Calculated properties

formula, case, theory, remark, result
a-SiO2 with an OH site density of 4.1 sites/nm², "reaction O-[C4H12NSi]* + Ru(EtCp)(NC4H4) → O-Ru(NC4H4)* + [C4H12NSi]EtCp (Ru(EtCp)(NC4H4) = (ethylcyclopentadienyl)(pyrrolyl)ruthenium) at a full inhibitor layer of bis(dimethylamino)dimethylsilane (bound by SiMe2(NMe2)2 + H* → SiC4H12N* + C2H7N; 2.1 per nm²), supercell area of 1.45 nm²", rev-vdW-DF2//r2SCAN+rVV10, "not checked against measurements; a higher saddle may lie on the way; from a constrained structure, not a true saddle; one patch of a glass that a learned potential made; the slab has a lower form", E_TS relative to the separated reactants 3.01 eV; activation barrier relative to the adsorbed state 3.63 eV
amorphous MgSiO3, "reaction Si-O + H2O → Si-OH + H-O of one molecule with one Si-O bond, at one 1.6 Å bond picked for a low transition state, with the attacked Si bonded to 4 O, and the leaving O to 1 Si and 3 Mg at angles of 116°, 118° and 139° to the bond", PBE0-D3(BJ) on r2SCAN+rVV10 geometries, "barely checked against measurements; a learned potential made the glass; other bonds change too; probably about 0.2 eV too low, to judge by coupled cluster on molecules; the search is unsure in glasses with a metal; the attacked bond doesn't fully break; counted from a lower form of the glass", energy of the activated complex relative to the free gas and the bare glass 0.06 eV
amorphous Al2O3 with 7.2 OH per nm², "reaction Mo(CO)6 → Mo(CO)5* + CO at a full inhibitor layer of methanesulfonic acid (bound by MeSO3H + OH* → CH3SO3* + H2O; 3.6 per nm²), 1.11 nm² cell", rev-vdW-DF2//r2SCAN+rVV10, not checked against measurements; an unconfirmed saddle; one patch of a glass that a learned potential made; the slab has a lower form, E_TS relative to the separated reactants 2.48 eV; activation barrier relative to the adsorbed state 2.81 eV
a-SiO2 with OH:Si = 1:6 (Si36O75H6 cell), "reaction Si-OH + HCl → Si-Cl + H2O of one molecule with one Si-OH bond, minimum over the sampled bonds of this type", PBE0-D3(BJ) on r2SCAN+rVV10 geometries, "barely checked against measurements; the glass is a bond-switching model; probably about 0.2 eV too low, to judge by coupled cluster on molecules", energy of the activated complex relative to the free gas and the bare glass 0.67 eV
clean (110) surface of molybdenum, "reaction Mo(C6H6)2 → C12H11Mo* + H* (by C-H scission) at a full inhibitor layer of bis(dimethylamino)dimethylsilane (bound by SiMe2(NMe2)2 → SiC6H17N2* + ½ H2; 2.0 per nm²), less one molecule per cell,, supercell area of 1.54 nm²", r2SCAN+rVV10, "not checked against measurements; a structure isn't fully relaxed; an unconfirmed saddle; its electronic state is in doubt; the inhibitors move aside, over an unknown barrier", "E_TS relative to the separated reactants -2.81 eV; TS energy on the inhibited surface relative to that on the uninhibited surface, each at its best site 0.55 eV"
clean (0001) surface of ruthenium, "reaction Ru(tmm)(CO)3 → C7H5O3Ru* + H* (by C-H scission; Ru(tmm)(CO)3 = tricarbonyl(trimethylenemethane)ruthenium) at a full inhibitor layer of (dimethylamino)trimethylsilane (bound by SiMe3(NMe2) → SiC5H14N* + ½ H2; 1.9 per nm²), supercell area of 1.57 nm²", r2SCAN+rVV10, "not checked against measurements; the inhibitors move aside, over an unknown barrier; the top may be a constrained point on the way into the layer", "E_TS relative to the separated reactants 0.78 eV; TS energy on the inhibited surface relative to that on the uninhibited surface, each at its best site 4.41 eV"
a-Si3N4 with 4.3 NH2/nm² and 4.3 NH/nm², "reaction Ru(tmm)(CO)3 → Ru(tmm)(CO)2* + CO (Ru(tmm)(CO)3 = tricarbonyl(trimethylenemethane)ruthenium) at a full inhibitor layer of CF3COOH (bound by CF3COOH + NH2* → C2O2F3* + NH3; 3.4 per nm²), less one molecule per cell,, supercell area of 1.16 nm²", optB88-vdW//r2SCAN+rVV10, not checked against measurements; an unconfirmed saddle; its edge-sharing tetrahedra may be unusually reactive; one patch of a glass that a learned potential made; the slab has a lower form, "E_TS relative to the separated reactants 0.88 eV; activation barrier relative to the adsorbed state 1.80 eV; TS energy on the inhibited surface relative to that on the uninhibited surface, each at its best site 0.17 eV"
bare TiN(100), "reaction [C4H9S]* + Ru(EtCp)(dmpd) → dmpd* + [C4H9S]Ru(EtCp) (Ru(EtCp)(dmpd) = (2,4-dimethylpentadienyl)(ethylcyclopentadienyl)ruthenium) at a full inhibitor layer of butanethiol (bound by BuSH → C4H9S* + ½ H2; 5.6 per nm²), less one molecule per cell,, 1.78 nm² cell", optB88-vdW//r2SCAN+rVV10, "not checked against measurements; from a constrained structure, not a true saddle; the reference layer relaxed to a lower form", E_TS relative to the separated reactants 5.10 eV
a-HfO2 with an OH site density of 6.7 sites/nm², "reaction O-H* + Ru(tmm)(CO)3 → O-Ru(CO)3(tmm·H)* (Ru(tmm)(CO)3 = tricarbonyl(trimethylenemethane)ruthenium) at a full inhibitor layer of butylphosphonic acid (bound by BuPO3H2 + OH* → PC4H10O3* + H2O; 3.3 per nm²), supercell area of 1.19 nm²", r2SCAN+rVV10, "not checked against measurements; a higher saddle may lie on the way; from a constrained structure, not a true saddle; one patch of a glass that a learned potential made", "E_TS relative to the separated reactants 2.04 eV; activation barrier relative to the adsorbed state 2.63 eV; TS energy on the inhibited surface relative to that on the uninhibited surface, each at its best site 1.75 eV"
bare W(110), "reaction HfCl4 → HfCl3* + Cl* at a full inhibitor layer of bis(dimethylamino)dimethylsilane (bound by SiMe2(NMe2)2 → SiC4H12N* + C2H6N*; 1.3 per nm²), 1.48 nm² cell", r2SCAN+rVV10, "not checked against measurements; the inhibitors move aside, over an unknown barrier; the top may be a constrained point on the way into the layer", "E_TS relative to the separated reactants -0.29 eV; TS energy on the inhibited surface relative to that on the uninhibited surface, each at its best site 2.73 eV"
"Cu2O(100) with bridging OH at an areal density of 5.6/nm², standing in for copper's native oxide", "reaction Ru(EtCp)2 → C14H17Ru* + H* (by C-H scission, and then H2O leaves to the gas; Ru(EtCp)2 = bis(ethylcyclopentadienyl)ruthenium) at a full inhibitor layer of ethanol (bound by EtOH + OH* → C2H5O* + H2O; 5.6 per nm²), less one molecule per cell,, supercell area of 1.43 nm²", HSE06-D3(BJ)//r2SCAN+rVV10, "not checked against measurements; from a constrained structure, not a true saddle; the highest top is that of the by-product's leaving", "E_TS relative to the separated reactants 1.32 eV; activation barrier relative to the adsorbed state 2.10 eV; energy of an earlier top, at which the bonds change (relative to the separated reactants) 0.88 eV"
non-crystalline Zn2SiO4, "reaction Zn-O + H2O → Zn-OH + H-O of one molecule with one Zn-O bond, at one typical 2.07 Å bond of the attacked ZnO5 unit, leaving-group O attached to 1 Si and 3 Zn, its other bonds at 96°, 117° and 121° to this one", r2SCAN+rVV10, "barely checked against measurements; a learned potential made the glass; other bonds change too; probably about 0.2 eV too low, to judge by coupled cluster on molecules; the search is unsure in glasses with a metal; a higher saddle may lie on the way", energy of the activated complex relative to the free gas and the bare glass 1.13 eV; activation energy E_a from the lowest-energy pre-reaction state at the bond 0.65 eV
clean (111) surface of copper, "reaction [C2H5O]* + Hf(NEtMe)4 → NEtMe* + [C2H5O]Hf(NEtMe)3 (Hf(NEtMe)4 = tetrakis(ethylmethylamido)hafnium) at a full inhibitor layer of ethanol (bound by EtOH → C2H5O* + ½ H2; 4.7 per nm²), supercell area of 1.48 nm²", r2SCAN+rVV10, "not checked against measurements; from a constrained structure, not a true saddle", E_TS relative to the separated reactants 0.58 eV; activation barrier relative to the adsorbed state 1.31 eV
"amorphous MoO3 with an OH density of 4.1 nm⁻², as a model of native Mo oxide", "reaction O-H* + Hf(NMe2)4 → O-Hf(NMe2)3* + HNMe2 (Hf(NMe2)4 = tetrakis(dimethylamido)hafnium) at a full inhibitor layer of (dimethylamino)trimethylsilane (bound by SiMe3(NMe2) + H* → SiC3H9* + C2H7N; 2.7 per nm²), supercell area of 1.46 nm²", optB88-vdW//r2SCAN+rVV10, "not checked against measurements; a surface atom is drawn up, over an unknown barrier; from a constrained structure, not a true saddle; may be too low, as electrons probably enter the slab's coarsely sampled conduction band; one patch of a glass that a learned potential made; the top may be a constrained point on the way into the layer", E_TS relative to the separated reactants -0.28 eV
a-InGaZnO4 with an OH site density of 6.9 sites/nm², "reaction [C4H9S]* + Hf(NMe2)4 → NMe2* + [C4H9S]Hf(NMe2)3 (Hf(NMe2)4 = tetrakis(dimethylamido)hafnium) at a full inhibitor layer of butanethiol (bound by BuSH + OH* → C4H9S* + H2O; 5.2 per nm²), supercell area of 1.16 nm²", HSE06-D3(BJ)//r2SCAN+rVV10, "not checked against measurements; a higher saddle may lie on the way; from a constrained structure, not a true saddle; one patch of a glass that a learned potential made; the slab has a lower form", E_TS relative to the separated reactants 1.86 eV; activation barrier relative to the adsorbed state 2.59 eV
"bare tetragonal W2N(001), of the β-Mo2N type", "reaction H2 → H* + H* (on the surface's metal atoms), supercell area of 1.46 nm²", rev-vdW-DF2//r2SCAN+rVV10, r2SCAN+rVV10 missed its lab check on barriers; its electronic state is in doubt; the slab has a lower form, E_TS relative to the separated reactants -0.59 eV
a-TiO2 with an OH site density of 4.1 sites/nm², "reaction O-H* + Ru(dmbd)(CO)3 → O-Ru(CO)3(dmbd·H)* (Ru(dmbd)(CO)3 = tricarbonyl(2,3-dimethylbutadiene)ruthenium), supercell area of 1.46 nm²", ωB97M-V//r2SCAN+rVV10, r2SCAN+rVV10 missed its lab check on barriers; a lower path may exist; one patch of a glass that a learned potential made, E_TS relative to the separated reactants -0.13 eV